Computed values

dipotassium monoxide (K2O) (Pnma, No. 62) | DFT (r2SCAN) | electron effective mass 0.40 m_e
In2IClBr4 (P1, No. 1) | r2SCAN+rVV10 (remark: doubtful) | electron effective mass 0.45 m_e